## Sc2InAlN4 in P2/m
r2SCAN results
electron effective mass m*: 0.52 m_e

## GePS3 in Pc
rVV10 results
electron effective mass m*: 0.72 m_e

## Cs2HgS2 in Pbam, No. 55, +2.4% biaxial strain in the (010) plane, other dimensions held
PBEsol results
electron effective mass m*: 0.51 m_e

## WMoSe2Te2 in P3m1, No. 156, +2.25% biaxial strain in the (0001) plane, other dimensions held
r2SCAN results
remark: doubtful
electron effective mass m*: 0.85 m_e

## 2H-WSe2 in P63/mmc, -3% biaxial strain in the (0001) plane, other dimensions held
GFN1-xTB (tight binding) results
electron effective mass m*: 0.41 m_e

## Mg2Zn3O5 in Imm2, No. 44, -1% uniaxial strain along [100]
PBE+D3(BJ) results
electron effective mass m*: 0.25 m_e

## CdMnS2 in Cm, No. 8
PBE+U results
electron effective mass m*: 0.21 m_e

## ZnSiN2 in P3m1
GLLB-SC results
electron effective mass m*: 0.25 m_e

## zinc-blende AlAs in F-43m
PBE results
electron effective mass m*: 0.33 m_e
expt.: electron mass = 0.71 m_e (zinc blende, density-of-states)

## In4P3As in Cm, No. 8
r2SCAN results
electron effective mass m*: 0.06 m_e

## YScAlN3 in Imm2, +1.2% biaxial strain in the (001) plane
mBJ results
remark: doubtful
electron effective mass m*: 0.41 m_e

## AlB5N6 in R3, No. 146, at 4 GPa
PBEsol results
electron effective mass m*: 0.45 m_e

## Ge4SSe2Te in Pm, No. 6
LDA results
remark: doubtful
electron effective mass m*: 0.24 m_e

## Sb4S3Se3 in Pmc21, No. 26, +3.6% uniaxial strain along [001]
PBEsol+D3 results
electron effective mass m*: 0.36 m_e

## In3Ga2AlP6 in Cm, No. 8
PBEsol+D3(BJ) results
electron effective mass m*: 0.10 m_e

## ScInN2 in C2/m
PBE results
remark: doubtful
electron effective mass m*: 0.18 m_e